{"formula": "an extra Ta atom in amorphous WSi2", "case": "relaxed from the largest voids, mean over sites", "xc": "r2SCAN", "remark": "a learned potential made the glass", "net atomic charge of Ta at its resting site from Bader analysis [e]": 0.98, "Bader volume of Ta at rest [Å^3]": 14.4, "magnetic moment of Ta at rest (not at a saddle point) [μB]": 0.0, "separation of the tantalum atom from its closest neighbor in the relaxed state [Å]": 2.50}
{"formula": "clean cubic TaN(100) in a distorted geometry", "case": "surface Ta atom (bonded to 5 N, and to N and Si of the adsorbate; 0.4 Å below the adsorbate-free surface's top heavy atom) beside reacted SiH3(NiPr2) (split into C6H16NSi (on N and Ta) and H (on Ta)), coverage 0.65 per nm²", "xc": "r²SCAN on r²SCAN+rVV10 geometries", "remark": "the thin slab distorts; the surface is metastable, as it has a lower form; other products may be lower", "atoms-in-molecules (AIM) charge on Ta in the ground state [e]": 1.71, "net Bader charge of the core-ionized tantalum atom, core-hole charge included [e]": 1.18}
{"formula": "monoclinic HfO2(001) between TaN(001) electrodes", "case": "Ta atom (bonded to 5 N at 2.06 to 2.51 Å and 1 O at 2.13 Å; in the electrode's outer plane) in a stack", "xc": "r2SCAN", "remark": "one small model of the interface; the stack has a lower, rebuilt form", "tantalum net charge from Bader partitioning of the ground-state density [e]": 2.19}
{"formula": "one Ta atom on free-standing monolayer 1H-WSe2 with a vacancy of one W and all its six Se neighbours", "case": "where it lands", "xc": "r²SCAN+rVV10", "Bader charge on the Ta atom [e]": 1.32, "atomic moment of tantalum by Hirshfeld analysis [μB]": 0.01, "total magnetization [μB]": 1, "nearest-neighbor Ta–Se distance [Å]": 2.63, "nearest-neighbor Ta–W distance [Å]": 2.98}
{"formula": "Ru(0001) with 1 ML of H in fcc sites", "case": "Ta atom (in C10H31N5Ta, which has no bond to the surface; bonded to 5 N) of reacted Ta(NMe2)5 (turned into C10H31N5Ta (with H from the slab, with no bond to the surface)), coverage 0.99 per nm²", "xc": "r²SCAN on r²SCAN+rVV10 geometries", "remark": "other products may be lower; the hole is probably overscreened in this small cell; a charge-transfer final state, so the main line may lie higher", "net Bader charge of the core-ionized tantalum atom, core-hole charge included [e]": 2.06, "increase in the adsorbate's Bader electron population with the core hole (an overestimate of the charge transfer)": 1.01}
{"formula": "Mo2N", "sg": "No. 141", "case": "Ta_{i} diffusion", "xc": "r2SCAN", "QB(Ta, TS) from Bader charge analysis [e]": 0.92, "transition-state tantalum magnetic moment [μB]": 0.0, "V_rel (saddle point) [Å^3]": 22.5, "minimum Ta-N distance at the transition state [Å]": 2.18, "minimum Ta-Mo distance at the transition state [Å]": 2.29}
{"formula": "lone tantalum atom on a free-standing one-layer 1H-WS2 membrane with one vacant S column (two S atoms missing)", "case": "where it lands", "xc": "r²SCAN+rVV10", "Bader charge on the Ta atom [e]": 0.87, "atomic moment of tantalum by Hirshfeld analysis [μB]": 0.06, "total magnetization [μB]": 1, "nearest-neighbor Ta–W distance [Å]": 2.52, "nearest-neighbor Ta–S distance [Å]": 2.65}
{"formula": "TiAl3", "sg": "No. 139", "case": "vacancy-assisted Ta migration, on Al's site, paired with a vacancy of Al", "xc": "r2SCAN", "QB(Ta, TS) from Bader charge analysis [e]": -0.76, "transition-state tantalum magnetic moment [μB]": 0.0, "V_rel (saddle point) [Å^3]": 2.0, "minimum Ta-Al distance at the transition state [Å]": 2.74, "minimum Ta-Ti distance at the transition state [Å]": 2.79}